AlH2(Me-amd) adsorbed on Al/Ir-terminated IrAl(110), Me-amd: N,N'-dimethylacetamidinate by detailed balance with unit sticking on RPBE//rev-vdW-DF2 (remark: the same calculation in rev-vdW-DF2 missed its lab check on binding energies; a bond is so stretched that an adsorbate may be little more than its pieces) → log10 of the desorption rate constant in s⁻¹ (200 °C) -14.3, log10 of the desorption rate constant in s⁻¹ (300 °C) -8.8, log10 of the desorption rate constant in s⁻¹ (400 °C) -5.0